With r2SCAN+rVV10, we obtain for BCl3 adsorbed on β-Si3N4(0001) with 6.0 Cl and 6.0 NH per nm² (coverage 0.67 per nm², intact) a shortest nonbonded distance from adsorbate Cl to surface Cl of 3.63 Å and a largest change in B-Cl bond length on adsorption of 0.001 Å.